- alpha-quartz O2Si in P3221, Na interstitial, +1 charge state, C1 symmetry, close to C2: HSE06 at r2SCAN's lattice mean distance from Na to 2 O neighbours (for the defect's Na) 2.164 Å